DFT results

crystal; system; method; remark; result
amorphous In-Ga-Zn oxide (In:Ga:Zn = 2:1:1); "O atom (bonded to 2 In, 1 Ga and 1 Zn; 3.30 Å from the defect) at two interstitial H from a split H2 (charge 0; as one H on metal and a hydroxyl; the metals nearest to either H are In at 1.7 Å, Zn at 2.5 Å, Ga at 2.6 Å, In at 2.6 Å and Ga at 3.0 Å)"; DFT-r2SCAN; "such values missed their lab check; a learned potential made the glass; the structure isn't a minimum in HSE06"; "¹⁷O quadrupole coupling constant (C_Q) -0.96 MHz; EFG tensor asymmetry 0.79"
amorphous InGaZnO4 (cooled at 3 K/ps); O atom (bonded to 1 In, 1 Ga and 1 Zn at 1.83 to 2.15 Å) (the higher in coupling of 2 such), defect-free, quenched sample 6; LAK on r²SCAN geometries; "such values missed their lab check; a learned potential made the glass"; ¹⁷O quadrupole coupling constant (C_Q) 5.01 MHz
amorphous indium gallium zinc oxide with an atomic ratio of In:Ga:Zn = 2:3:1; "O atom (bonded to 2 In and 1 Zn; to 2 In, 1 Ga and 1 Zn without the defect; 2.61 Å from the defect) at an O vacancy with one H 3.4 Å away (charge -1; as H on metal; the missing O was bonded to 2 In, 1 Ga and 1 Zn; the metals nearest to the vacant site are In at 1.5 Å, In at 1.8 Å, In at 2.6 Å, In at 2.8 Å and Ga at 3.4 Å)"; HSE06 on r²SCAN geometries; "such values missed their lab check; a learned potential made the glass; metals trap two of the electrons, and in HSE06 such forms are almost never as stable as charge +1"; ¹⁷O quadrupole coupling constant (C_Q) 4.76 MHz
amorphous Ga-Zn oxide (Ga:Zn = 1:2); "O atom (bonded to 1 Ga and 3 Zn; 3.63 Å from the defect) at interstitial H (charge -1; as a hydroxyl; nearest metals Ga at 2.4 Å, Zn at 2.5 Å, Zn at 2.5 Å, Zn at 2.7 Å and Zn at 2.7 Å)"; LAK on r²SCAN geometries; "such values missed their lab check; a learned potential made the glass; metals trap two of the electrons, and in HSE06 such forms are almost never as stable as charge +1; includes a lasting rearrangement of the glass"; ¹⁷O quadrupole coupling constant (C_Q) 3.17 MHz
amorphous indium gallium zinc oxide with an atomic ratio of In:Ga:Zn = 10:1:1; "O atom (bonded to 3 In and 1 Zn; to 4 In without the defect; 3.85 Å from the defect) at interstitial H (charge +1; as a hydroxyl; nearest metals Zn at 2.5 Å, In at 2.8 Å, In at 2.9 Å, In at 3.0 Å and In at 3.0 Å)"; LAK on r²SCAN geometries; "such values missed their lab check; a learned potential made the glass; the structure isn't a minimum in HSE06; includes a lasting rearrangement of the glass"; ¹⁷O quadrupole coupling constant (C_Q) -2.00 MHz
amorphous In-Zn-O with In:Zn = 1:2; "O atom (bonded to 3 Zn; 2.53 Å from the defect) at an O vacancy holding one H (charge -1; as H on metal; the missing O was bonded to 3 Zn; nearest metals Zn at 1.7 Å, Zn at 1.7 Å, Zn at 2.8 Å, Zn at 3.1 Å and In at 3.1 Å)"; DFT-r2SCAN; "such values missed their lab check; a learned potential made the glass; it may ionize in a larger cell; metals trap two of the electrons, and in HSE06 such forms are almost never as stable as charge +1; includes a lasting rearrangement of the glass"; "¹⁷O quadrupole coupling constant (C_Q) 5.25 MHz; EFG tensor asymmetry 0.57"
amorphous In-Ga-O with In:Ga = 2:1; "O atom (bonded to 3 In and 1 Ga; 2.85 Å from the defect) at an O vacancy holding two H (charge +2; as one H on metal and a hydroxyl; the missing O was bonded to 1 In and 2 Ga; nearest metals Ga at 1.8 Å, Ga at 2.0 Å, In at 2.6 Å, In at 3.3 Å and In at 3.3 Å)"; HSE06 on r²SCAN geometries; "such values missed their lab check; a learned potential made the glass; includes a lasting rearrangement of the glass"; ¹⁷O quadrupole coupling constant (C_Q) 2.24 MHz
amorphous In-Zn oxide (In:Zn = 1:1); "O atom (bonded to 4 In; 3.45 Å from the defect) at an O vacancy holding one H (charge -1; as H on metal; the missing O was bonded to 1 In and 3 Zn; nearest metals Zn at 2.2 Å, Zn at 2.2 Å, Zn at 2.2 Å, In at 2.3 Å and Zn at 2.7 Å)"; DFT-r2SCAN; "such values missed their lab check; a learned potential made the glass; it may ionize in a larger cell; metals trap two of the electrons, and in HSE06 such forms are almost never as stable as charge +1"; "¹⁷O quadrupole coupling constant (C_Q) 1.45 MHz; EFG tensor asymmetry 0.83"
amorphous In-Zn-O with In:Zn = 2:1; "O atom (bonded to 3 In and 1 Zn; 2.35 Å from the defect) at an O vacancy (charge +2; the missing O was bonded to 3 In and 1 Zn; nearest metals Zn at 2.1 Å, In at 2.4 Å, In at 2.5 Å, In at 3.0 Å and Zn at 3.7 Å)"; DFT-r2SCAN; "such values missed their lab check; a learned potential made the glass; includes a lasting rearrangement of the glass; the sign means little, as η is near 1"; "¹⁷O quadrupole coupling constant (C_Q) -2.33 MHz; EFG tensor asymmetry 0.97"
amorphous In-Zn oxide (In:Zn = 5:1); O atom (bonded to 4 In at 2.10 to 2.17 Å), defect-free, quenched sample 3; r²SCAN with semicore states; "such values missed their lab check; a learned potential made the glass"; ¹⁷O quadrupole coupling constant (C_Q) 2.02 MHz
amorphous indium gallium zinc oxide with an atomic ratio of In:Ga:Zn = 2:1:3; O atom (bonded to 2 In, 1 Ga and 1 Zn at 1.82 to 2.63 Å), undefected host, quenched structure no. 3; r²SCAN with semicore states; "such values missed their lab check; a learned potential made the glass; the sign means little, as η is near 1"; ¹⁷O quadrupole coupling constant (C_Q) -3.24 MHz
amorphous In-Ga-O with In:Ga = 1:1; "O atom (bonded to 1 In and 2 Ga; 2.56 Å from the defect) at an O vacancy with one H 4.3 Å away (charge -1; as H on metal; the missing O was bonded to 1 In and 2 Ga; the metals nearest to the vacant site are Ga at 1.6 Å, Ga at 1.7 Å, In at 1.8 Å, Ga at 2.7 Å and Ga at 4.2 Å)"; HSE06 on r²SCAN geometries; "such values missed their lab check; a learned potential made the glass; metals trap two of the electrons, and in HSE06 such forms are almost never as stable as charge +1"; ¹⁷O quadrupole coupling constant (C_Q) 6.44 MHz
amorphous In-Zn-O with In:Zn = 1:5; "O atom (bonded to 1 In and 3 Zn; 2.70 Å from the defect) at an O vacancy (charge 0; the missing O was bonded to 1 In and 3 Zn; nearest metals In at 2.1 Å, Zn at 2.2 Å, Zn at 2.5 Å, Zn at 2.7 Å and Zn at 3.1 Å)"; HSE06 on r²SCAN geometries; "such values missed their lab check; a learned potential made the glass; it may ionize in a larger cell"; ¹⁷O quadrupole coupling constant (C_Q) -1.96 MHz
amorphous form of Ga2O3; "O atom (bonded to 3 Ga; to 4 Ga without the defect; 2.85 Å from the defect) at an O vacancy holding two H (charge +2; as one H on metal and a hydroxyl; the missing O was bonded to 3 Ga; nearest metals Ga at 1.8 Å, Ga at 1.8 Å, Ga at 2.3 Å, Ga at 2.9 Å and Ga at 3.3 Å)"; LAK on r²SCAN geometries; "such values missed their lab check; a learned potential made the glass; the sign means little, as η is near 1"; ¹⁷O quadrupole coupling constant (C_Q) -4.14 MHz
amorphous indium gallium zinc oxide with an atomic ratio of In:Ga:Zn = 1:3:6; O atom (bonded to 1 Ga and 3 Zn at 1.83 to 2.40 Å), undefected host, quenched structure no. 5; LAK on r²SCAN geometries; "such values missed their lab check; a learned potential made the glass"; ¹⁷O quadrupole coupling constant (C_Q) 2.97 MHz
amorphous Ga-Zn-O with Ga:Zn = 2:1; "O atom (bonded to 1 Ga and 2 Zn; 3.52 Å from the defect) at an O vacancy with one H 2.2 Å away (charge -1; as H on metal; the missing O was bonded to 2 Ga and 1 Zn; the metals nearest to the vacant site are Ga at 1.2 Å, Zn at 1.9 Å, Ga at 2.4 Å, Ga at 2.7 Å and Zn at 3.1 Å)"; DFT-r2SCAN; "such values missed their lab check; a learned potential made the glass; metals trap two of the electrons; the sign means little, as η is near 1"; "¹⁷O quadrupole coupling constant (C_Q) -3.59 MHz; EFG tensor asymmetry 0.97"
amorphous In-Ga oxide (In:Ga = 1:2); O atom (bonded to 1 In and 2 Ga at 1.87 to 2.11 Å), defect-free, quenched sample 3; LAK on r²SCAN geometries; "such values missed their lab check; a learned potential made the glass"; ¹⁷O quadrupole coupling constant (C_Q) 5.72 MHz
amorphous In-Ga-Zn oxide (In:Ga:Zn = 1:4:1); "O atom (bonded to 1 In and 2 Ga; 3.38 Å from the defect) at interstitial H (charge -1; as a hydroxyl; nearest metals Ga at 2.4 Å, Ga at 2.4 Å, Ga at 2.5 Å, In at 2.6 Å and Ga at 2.8 Å)"; HSE06 on r²SCAN geometries; "such values missed their lab check; a learned potential made the glass; metals trap two of the electrons, and in HSE06 such forms are almost never as stable as charge +1; includes a lasting rearrangement of the glass"; ¹⁷O quadrupole coupling constant (C_Q) 5.73 MHz
amorphous Ga-Zn-O with Ga:Zn = 1:1; O atom (bonded to 4 Zn at 1.94 to 2.01 Å), undefected host, quenched structure no. 4; r²SCAN with semicore states; "such values missed their lab check; a learned potential made the glass"; ¹⁷O quadrupole coupling constant (C_Q) 2.67 MHz
amorphous In-Ga oxide (In:Ga = 1:5); "O atom (bonded to 1 In and 2 Ga; 2.84 Å from the defect) at interstitial H (charge -1; as H on metal; nearest metals Ga at 1.5 Å, Ga at 2.6 Å, Ga at 2.7 Å, In at 2.8 Å and Ga at 3.1 Å)"; DFT-r2SCAN; "such values missed their lab check; a learned potential made the glass; usually not the lowest form at this charge; includes a lasting rearrangement of the glass"; "¹⁷O quadrupole coupling constant (C_Q) -5.47 MHz; EFG tensor asymmetry 0.71"
amorphous indium gallium zinc oxide with an atomic ratio of In:Ga:Zn = 1:2:1; "O atom (bonded to 2 Ga and 1 Zn; 3.40 Å from the defect) at an O vacancy (charge +2; the missing O was bonded to 2 In and 1 Ga; nearest metals Ga at 2.4 Å, In at 2.4 Å, In at 2.4 Å, Zn at 3.0 Å and In at 3.6 Å)"; LAK on r²SCAN geometries; "such values missed their lab check; a learned potential made the glass"; ¹⁷O quadrupole coupling constant (C_Q) 4.13 MHz
amorphous Ga-Zn-O with Ga:Zn = 1:5; "O atom (bonded to 2 Ga and 1 Zn; 3.49 Å from the defect) at interstitial H (charge -1; as H on metal; nearest metals Zn at 1.5 Å, Zn at 2.0 Å, Zn at 2.7 Å, Zn at 2.8 Å and Zn at 3.0 Å)"; DFT-r2SCAN; "such values missed their lab check; a learned potential made the glass; usually not the lowest form at this charge"; "¹⁷O quadrupole coupling constant (C_Q) 4.93 MHz; EFG tensor asymmetry 0.55"
amorphous indium gallium zinc oxide with an atomic ratio of In:Ga:Zn = 5:1:3; O atom (bonded to 1 In and 3 Zn at 1.90 to 2.64 Å), undefected host, quenched structure no. 6; r²SCAN with semicore states; "such values missed their lab check; a learned potential made the glass"; ¹⁷O quadrupole coupling constant (C_Q) 5.45 MHz
amorphous In-Zn oxide (In:Zn = 1:3); "O atom (bonded to 4 Zn; 2.51 Å from the defect) at an O vacancy with one H 2.2 Å away (charge -1; as H on metal; the missing O was bonded to 1 In and 3 Zn; the metals nearest to the vacant site are Zn at 1.6 Å, In at 1.9 Å, Zn at 2.1 Å, Zn at 2.2 Å and Zn at 3.2 Å)"; DFT-r2SCAN; "such values missed their lab check; a learned potential made the glass; the structure isn't a minimum in HSE06; it may ionize in a larger cell; metals trap two of the electrons, and in HSE06 such forms are almost never as stable as charge +1"; "¹⁷O quadrupole coupling constant (C_Q) 2.74 MHz; EFG tensor asymmetry 0.39"